First-principles data

Hg2SeTe [R3m] | r2SCAN | volume per atom 32.6 Å3/atom